Computed values

TiMo4Cr3N8 (space group #156), pressure: 2 GPa
functional: DFT (PBEsol)
near-Fermi-level density of states (DOS, window half-width ≈ 0.4 eV): 0.533 states/eV per atom

PbMgCdSn2S5 (space group Amm2)
functional: DFT (PBE)
near-Fermi-level density of states (DOS, window half-width ≈ 0.4 eV): 0.065 states/eV per atom
E − E(I4mm order, 40% unlike pairs): -0.050 meV atom⁻¹